r2SCAN predicts that Ga₃Ag₂Y₃ (Cmcm) has a perceptual lightness L* of 75, a CIE 1976 a* coordinate of 1, a CIELAB yellow-blue coordinate b* of 10 and a metric chroma C*_ab of 10.
r2SCAN+rVV10 predicts that Sr10Bi4O3 (I4/mmm) has a perceptual lightness L* of 55, a CIE 1976 a* coordinate of -5, a CIELAB yellow-blue coordinate b* of -13 and a metric chroma C*_ab of 14.
r2SCAN gives CaYS2 (P63/mmc) a perceptual lightness L* of 49, a CIE 1976 a* coordinate of 15, a CIELAB yellow-blue coordinate b* of 31 and a metric chroma C*_ab of 34.
r2SCAN predicts that In₃ZnCa₃Ge₂ (P6̄2m) has a perceptual lightness L* of 83, a CIE 1976 a* coordinate of -1, a CIELAB yellow-blue coordinate b* of 2 and a metric chroma C*_ab of 2.
r2SCAN gives Zn₂Ag₅Sr₅ (C2/m) a perceptual lightness L* of 85, a CIE 1976 a* coordinate of 0.00, a CIELAB yellow-blue coordinate b* of 3 and a metric chroma C*_ab of 3.
r2SCAN gives HfSrAs₂ (R3̄m) a perceptual lightness L* of 72, a CIE 1976 a* coordinate of -5, a CIELAB yellow-blue coordinate b* of 18 and a metric chroma C*_ab of 18.
r2SCAN gives CuNi₃C (Pm3̄m) a perceptual lightness L* of 80, a CIE 1976 a* coordinate of -10, a CIELAB yellow-blue coordinate b* of 14 and a metric chroma C*_ab of 17.
r2SCAN predicts that Zn₂Ru₂La₂C (C2/m) has a perceptual lightness L* of 78, a CIE 1976 a* coordinate of 0.00, a CIELAB yellow-blue coordinate b* of -1 and a metric chroma C*_ab of 1.
r2SCAN gives CoEuOS (P6₃mc) a perceptual lightness L* of 43, a CIE 1976 a* coordinate of 3, a CIELAB yellow-blue coordinate b* of -4 and a metric chroma C*_ab of 5.
r2SCAN gives RhNiB (F4̄3m) a perceptual lightness L* of 80, a CIE 1976 a* coordinate of 3, a CIELAB yellow-blue coordinate b* of 9 and a metric chroma C*_ab of 9.
r2SCAN+rVV10 predicts that Bi₄Ag₃SrBa₂ (P4̄m2) has a perceptual lightness L* of 71, a CIE 1976 a* coordinate of 0.00, a CIELAB yellow-blue coordinate b* of -3 and a metric chroma C*_ab of 3.
r2SCAN gives YRuP (Pnma) a perceptual lightness L* of 71, a CIE 1976 a* coordinate of 0.00, a CIELAB yellow-blue coordinate b* of -2 and a metric chroma C*_ab of 2.
r2SCAN gives SrNiCu3 (Cmcm) a perceptual lightness L* of 81, a CIE 1976 a* coordinate of 0.00, a CIELAB yellow-blue coordinate b* of 7 and a metric chroma C*_ab of 7.
r2SCAN predicts that RhCuSe₄ (C2/m) has a perceptual lightness L* of 81, a CIE 1976 a* coordinate of 1, a CIELAB yellow-blue coordinate b* of 4 and a metric chroma C*_ab of 4.
r2SCAN gives PtPdLaSi (P4/nmm) a perceptual lightness L* of 73, a CIE 1976 a* coordinate of -2, a CIELAB yellow-blue coordinate b* of 4 and a metric chroma C*_ab of 5.
r2SCAN predicts that GaNi (P6/mmm) has a perceptual lightness L* of 82, a CIE 1976 a* coordinate of 2, a CIELAB yellow-blue coordinate b* of 8 and a metric chroma C*_ab of 8.
r2SCAN predicts that ZnIr₂LaCa (Imm2) has a perceptual lightness L* of 75, a CIE 1976 a* coordinate of 2, a CIELAB yellow-blue coordinate b* of 6 and a metric chroma C*_ab of 6.
r2SCAN gives HfZr2InB (P4/mmm) a perceptual lightness L* of 76, a CIE 1976 a* coordinate of 3, a CIELAB yellow-blue coordinate b* of -11 and a metric chroma C*_ab of 12.
r2SCAN predicts that Ni₇HfP₂ (I4/mmm) has a perceptual lightness L* of 79, a CIE 1976 a* coordinate of -2, a CIELAB yellow-blue coordinate b* of 5 and a metric chroma C*_ab of 5.
r2SCAN gives Au₂PdCa (P4/mmm) a perceptual lightness L* of 78, a CIE 1976 a* coordinate of 7, a CIELAB yellow-blue coordinate b* of 10 and a metric chroma C*_ab of 13.
r2SCAN predicts that RhLaAsF (P4/nmm) has a perceptual lightness L* of 72, a CIE 1976 a* coordinate of 3, a CIELAB yellow-blue coordinate b* of -6 and a metric chroma C*_ab of 7.
r2SCAN gives Ga₄Au₃MgBa₂ (P4̄m2) a perceptual lightness L* of 80, a CIE 1976 a* coordinate of 3, a CIELAB yellow-blue coordinate b* of 5 and a metric chroma C*_ab of 6.
r2SCAN predicts that Ca2Cu3As4 (Ibam) has a perceptual lightness L* of 70, a CIE 1976 a* coordinate of 0.00, a CIELAB yellow-blue coordinate b* of 2 and a metric chroma C*_ab of 2.
r2SCAN gives Zr2NiCu3Al2 (P3m1) a perceptual lightness L* of 76, a CIE 1976 a* coordinate of -2, a CIELAB yellow-blue coordinate b* of -1 and a metric chroma C*_ab of 2.